DFT results

According to DD-RSH-CAM, As_i in ordered ZnSe0.25S0.75 in P-43m (ordered phase of the alloy) (remark: the guest may have taken a host atom's site) has a d_min(As–S), q = +3 of 2.28 Å.